monoclinic Ca$_{3}$Mn$_{2}$(CN$_{2}$)$_{5}$ in C2/m, No. 12 / r2SCAN+rVV10 / density-of-states mass of the electrons: 2.31 mₑ / density-of-states mass of the holes: 5.17 mₑ / electrons' least distance to the next band, among the states near their edge: 0.10 eV / electron mass in the lightest direction: 0.92 mₑ / distance from the electrons' edge to the other spin's: 0.00 eV / electrons' distance to the next band at their edge: 0.19 eV
monoclinic NaLi$_{5}$BeTe$_{4}$ in C2/c, No. 15 / DFT (r2SCAN) / density-of-states mass of the electrons: 0.53 mₑ / density-of-states mass of the holes: 1.35 mₑ / mean hole mass in r2SCAN: 0.92 mₑ / electrons' least distance to the next band, among the states near their edge: 0.06 eV / electron mass in the lightest direction: 0.45 mₑ / electron mass in the heaviest direction: 0.57 mₑ
trigonal TlGa$_{2}$(BO$_{3}$)$_{3}$ in P-3c1, No. 165 / r2SCAN+rVV10 / density-of-states mass of the electrons: 0.76 mₑ / density-of-states mass of the holes: 10.32 mₑ / electrons' least distance to the next band, among the states near their edge: 0.00 eV / electron mass in the lightest direction: 0.53 mₑ / electron mass in the heaviest direction: 1.79 mₑ / distance from the electrons' edge to the other spin's: 0.00 eV
tetragonal Cs$_{3}$AuI$_{2}$ in P4/mmm, No. 123 / r2SCAN+rVV10 / density-of-states mass of the electrons: 1.30 mₑ / density-of-states mass of the holes: 0.82 mₑ / electrons' least distance to the next band, among the states near their edge: 1.45 eV / electron mass in the lightest direction: 0.49 mₑ / electron mass in the heaviest direction: 2.87 mₑ / distance from the electrons' edge to the other spin's: 0.00 eV
tetragonal ordered SrSmGa$_{0.75}$Al$_{0.25}$O$_{4}$ in P4mm, No. 99 / DFT (r2SCAN) / density-of-states mass of the electrons: 0.49 mₑ / density-of-states mass of the holes: 7.15 mₑ / mean hole mass in r2SCAN: 1.84 mₑ / electrons' least distance to the next band, among the states near their edge: 0.60 eV / electron mass in the lightest direction: 0.33 mₑ / electron mass in the heaviest direction: 1.45 mₑ
monoclinic BiCuO$_{2}$ in P2$_{1}$/m, No. 11 / DFT (r2SCAN) / density-of-states mass of the electrons: 0.46 mₑ / density-of-states mass of the holes: 3.72 mₑ / mean hole mass in r2SCAN: 1.77 mₑ / electrons' least distance to the next band, among the states near their edge: 1.48 eV / electron mass in the lightest direction: 0.31 mₑ / electron mass in the heaviest direction: 0.63 mₑ
orthorhombic GaVI$_{2}$Cl in Cmcm, No. 63 / r2SCAN+rVV10 / density-of-states mass of the electrons: 2.51 mₑ / density-of-states mass of the holes: 1.46 mₑ / electrons' least distance to the next band, among the states near their edge: 0.07 eV / electron mass in the lightest direction: 1.57 mₑ / electron mass in the heaviest direction: 2.47 mₑ / distance from the electrons' edge to the other spin's: 0.50 eV
rhombohedral NaLi$_{5}$MgTe$_{4}$ in R3m, No. 160 / DFT (r2SCAN) / density-of-states mass of the electrons: 0.95 mₑ / density-of-states mass of the holes: 2.78 mₑ / mean hole mass in r2SCAN: 1.28 mₑ / electrons' least distance to the next band, among the states near their edge: 0.44 eV / electron mass in the lightest direction: 0.32 mₑ / electron mass in the heaviest direction: 1.54 mₑ